First-principles data

Within HSE06, In3Al2As4Sb [R3m] is found to have a volume of 27.4 Å³/atom. Within GGA-PBEsol, CaMgBiH [P4/nmm] is found to have a calculated band gap of 0.00 eV. Within PBE0-1/3, Ga2PAs [P3m1] (shear strain of +1.12% between the [11-20] and [1-100] directions) is found to have a calculated band gap of 2.72 eV. Measurements on unstrained GaP0.5As0.5 (alloy, F-43m) find a band gap of 2.05 eV. Within GW (G0W0 from HSE06), Mg6GeO8 [Fm-3m] (P = 12 GPa) is found to have a calculated smallest direct gap of 8.108 eV. Cu4Zn2Sn2Se7S [P1] (P = 4.5 GPa) was studied in HSEsol, where its calculated smallest direct gap equals 0.814 eV. Within PET-OMat-S (machine-learned potential), Ga4Te5Se [P1] is found to have a transverse speed of sound in a polycrystal of 1.747 km/s and an elastic Debye temperature of 180.6 K. Within GGA-PBEsol, CsAuHgTe2 [Cmme] (remark: without LO-TO splitting) is found to have a highest zone-center phonon of 197 cm-1. Within r²SCAN, AlTe [Fm-3m] (with the lattice vectors of GaTe) is found to have a mean distance to the nearest neighbour of 2.930 Å and a mean distance from the Al site to its 6 nearest neighbours of 2.930 Å. AuAlS2 [P2/c] (+1.5% axial strain in the [001] direction) was studied in r2SCAN+rVV10, where its calculated smallest direct gap equals 1.733 eV. Within BEEF-vdW, Ti4NbMo3N4 [I4mm] is found to have a density of states within about 0.4 eV of the Fermi level of 0.584 states/eV per atom. Ce2TiAlO6 [R-3] was studied in MACE-MPA-0 (machine-learned potential) (remark: doubtful: the cell is unstable against strain in DFT), where its bulk modulus equals 179 GPa. pyrophyllite dehydroxylate (Al2Si4O11) was studied in evGW@r2SCAN, where its calculated smallest direct gap equals 8.394 eV. RbTe [Pbam] was studied in PET-OMAD-S (machine-learned potential), where its volume equals 37.7 Å³/atom. Within SCAN, ScInGaN3 [P3m1] (at 3 GPa) is found to have a calculated band gap of 2.07 eV. SeO2 [P42/mbc] (-2% biaxial strain in the (001) plane) was studied in HISS, where its calculated smallest direct gap equals 6.058 eV. Within HLE17, Sb4SeTe5 [C2/m] is found to have a hole mass (harmonic mean over directions) of 0.139 m_e.